With DFT-r2SCAN, we obtain for InBP2 in P3m1 a formation energy of 0.07 eV/atom.
With LDA (VWN), we obtain for FeBiTe in P2₁/c a calculated smallest direct gap of 0.422 eV.
With DFT-HSE06, we obtain for Co2ZrSi2 in I4/mmm (+1.5% biaxial strain in the (100) plane) a calculated band gap of 0.00 eV.
With DFT-r2SCAN, we obtain for PbGeAs₂ in I4̄2d (at 2 GPa) a volume of 25.2 Å³/atom.
Calculations on Ti5Si in R32 (at 5 GPa) with LAK yield a calculated band gap of 0.00 eV.
With DFT-HSE06, we obtain for Hf2FePtSb2 in I-42d (-1.2% biaxial strain in the (001) plane) a strain normal to the (001) plane of 0.916 %.
Calculations on beta-NaC₂N₃ with DFT-r2SCAN (remark: doubtful) yield a mean electron effective mass of 2.14 m_e.
Calculations on CsRbH2 in P4/mmm with DFT-PBEsol yield a mean electron effective mass of 0.38 m_e.
Calculations on Mg4Ta2Pd3Pt3 in P4/mmm with vdW-DF-C09 yield a formation energy of -0.67 eV/atom.
With DFT-PBEsol, we obtain for PbAl₂HfO₆ in Amm2 (remark: doubtful) a hole mass (harmonic mean over directions) of 1.192 m_e.
Calculations on LiTaSe3 in Pnma with DFT-PBEsol (remark: doubtful: the gap is so narrow that the bands may be crossed or inverted) yield a calculated band gap of 0.07 eV.
Calculations on Fe₅Si in C2/m (FM state) with OFR2 yield a net magnetic moment of 1.71 μB/atom.
With PBEsol+DMFT, we obtain for B2 NiMn (+0.5% biaxial strain parallel to (001)) a largest lasting moment of a d shell in the paramagnet of 3.529 μB and a largest instantaneous moment of a d shell of 3.681 μB.
With DFT-r2SCAN, we obtain for Sc₅BiSe₄ in Immm (+1% biaxial strain parallel to (001)) a density of states within about 0.2 eV of the Fermi level of 0.565 states/eV per atom, an energy relative to the unstrained cell of 1.976 meV/atom and a mean in-plane stress, positive in tension of 1.417 GPa.
Calculations on CeSn in Pm3̄m with WC yield a net magnetic moment of 0.63 μB/atom.
With TPSSh, we obtain for Sb₄N₆Se in Pnnm a calculated smallest direct gap of 0.946 eV.